Computed values

[PBE+D3(BJ)] CdTiCl₆ [C2]: E_form = -1.44 eV/atom